r²SCAN ΔSCF on r²SCAN+rVV10 geometries gives a surface Ru atom (bonded to 9 Ru, and to W of the adsorbate; level with the adsorbate-free surface's top heavy atom) beside the adsorbed product of the step W(CO)6 → W(CO)5* + CO* on bare Ru(0001) (coverage 0.99 per nm²) (remark: its lab check passed, but had no case like this; the product may have lower forms) a Ru 3d5/2 core-level binding energy (CLBE, Fermi-level reference, aligned to one measured peak) of 279.66 eV, a ΔBE(Ru 3d5/2) vs. the substrate peak of -0.33 eV, a Ru 3d5/2 BE shift from the substrate line (initial-state part only) of -0.26 eV and a relaxation contribution to the Ru 3d5/2 chemical shift with respect to the substrate peak of -0.07 eV.